Computed values

Task: estimate the r²SCAN result for a Ga atom (bonded to 5 O; 3.68 Å from the defect) at interstitial H (charge -1; as H on metal; nearest metals Ga at 1.6 Å, Ga at 2.1 Å, Ga at 2.5 Å, Ga at 3.0 Å and Ga at 3.7 Å) in gallium zinc oxide (amorphous, 5 Ga per 1 Zn) (remark: such values missed their lab check; a learned potential made the glass; usually not the lowest form at this charge; includes a lasting rearrangement of the glass).
Answer: ⁷¹Ga C_Q 7.1 MHz and quadrupole asymmetry parameter η 0.84

Task: estimate the HSE06 on r2SCAN geometries result for a Ga atom (with a share of the trapped electrons; neighbours O at 1.88, 1.93 and 1.95 Å; nearest metal Zn at 2.42 Å; 2.78 Å from the defect) at interstitial H (charge -1; as a hydroxyl; nearest metals Ga at 2.4 Å, Ga at 2.6 Å, Ga at 2.8 Å, Ga at 2.9 Å and Ga at 3.1 Å) in gallium zinc oxide (amorphous, 2 Ga per 1 Zn) (remark: such values missed their lab check; a learned potential made the glass; metals trap two of the electrons).
Answer: ⁷¹Ga C_Q -25.3 MHz and quadrupole asymmetry parameter η 0.20